{"formula": "diamond-cubic germanium", "case": "N on a lattice site, μ_tot(q = +1) = 0 μB, μ_tot(q = 0) = 1 μB", "xc": "r2SCAN meta-GGA", "remark": "such energies were too low in their lab check", "vertical emission energy if radiative (electron capture at charge +1) [eV]": 0.36, "vertical photoionization energy (electron release from charge 0) [eV]": 0.41, "vertical photoionization energy (hole release from charge +1) [eV]": 0.09}
{"formula": "adsorbed Si2H6 on the silicon-terminated (210) surface of HfSi (indexed with b < c < a)", "xc": "RPBE//rev-vdW-DF2", "remark": "the same calculation in rev-vdW-DF2 missed its lab check on binding energies", "harmonic free energy of adsorption at 10 Pa (200 °C) [eV]": 0.63, "harmonic free energy of adsorption at 10 Pa (300 °C) [eV]": 0.90, "harmonic free energy of adsorption at 10 Pa (400 °C) [eV]": 1.17}
{"formula": "extra Ca atom in ordinary-density amorphous SiO2 built by bond switching", "case": "in the 0 charge state, mean over the most stable site of each cell", "xc": "r2SCAN meta-GGA", "remark": "this method missed its lab check; the glass is a bond-switching model", "distance from Ca to its nearest atom [Å]": 2.09}
{"formula": "amorphous InGaZnO4 (cooled at 3 K/ps)", "case": "In atom (with a share of the trapped electrons; neighbours O at 2.09, 2.11, 2.14 and 2.33 Å; nearest metal Ga at 2.63 Å; 1.98 Å from the defect) at an O vacancy holding one H (charge -1; as H on metal; the missing O was bonded to 2 In, 1 Ga and 1 Zn; nearest metals Zn at 1.7 Å, Ga at 1.7 Å, In at 2.0 Å, In at 2.3 Å and Zn at 3.2 Å)", "xc": "HSE06 ΔSCF on r2SCAN geometries", "remark": "not checked against measurements; a learned potential made the glass; it may ionize in a larger cell; metals trap two of the electrons, and in HSE06 such forms are almost never as stable as charge +1; without the cell's charged background, about 0.2 eV higher per unit of positive charge", "core-level In 3d binding-energy shift (relative to its element's mean in the defect-free film) [eV]": -0.54}